Calculated properties

(101)-oriented alpha-cristobalite SiO$_2$ with 4.9 Q3 Si-OH surface sites per nm², band of the bend of OH bonded to Hf and Si (one mode per cell) at the reacting site after the step O-HfCl3* + iPrOH → O-HfCl2(OiPr)* + HCl (earlier: HfCl4 binds at O-H and loses Cl as HCl), 1.6 nm² cell; GGA-PBEsol (remark: not checked against measurements; another conformer than in r2SCAN+rVV10; the product may have lower forms); integrated IR absorption intensity per cell, polarised along the surface normal: 100 km/mol